Calculated properties

With HSE06-D3(BJ)//r2SCAN+rVV10, we obtain for the etch step *Hf + *OH + HF(g) + HF(g) → *Hf-F + HF(g) + H2O(g) (HF turning OH into H2O, with a second HF as the proton's relay) on amorphous HfO2 surface bearing 6.7 OH per square nanometre (1.19 nm² cell) (remark: not checked against measurements; a better way to the gas may need less; one patch of a glass that a learned potential made) a desorption energy of the two gaseous products together of 1.87 eV.